compound	symmetry	case	functional	substitution energy [eV]
Ag<sub>2</sub>CuSn	P4/mmm, no. 123	point defect Pd<sub>Cu</sub>, 1 of 8 replaced	DFT-r2SCAN	-0.99